Computed values

[PBEsol+SOC] ScSi2 [#191]: density of states within about 0.2 eV of the Fermi level = 0.581 states/eV per atom
[N12] Sc2CuAsS2 [#119]: elastic Debye temperature = 211.6 K